a Si vacancy near the interface of SiO2 on Si(110) (2.9 Å into the Si from interface 1, at a site bonded to 4 Si) was studied in TASK (remark: one site in one model; a nearby site is lower; a lower state of another sort isn't counted; the same calculation in HSE06 missed its lab check), where its thermodynamic transition level ε(-1/-2) relative to the Si valence band maximum equals 0.90 eV.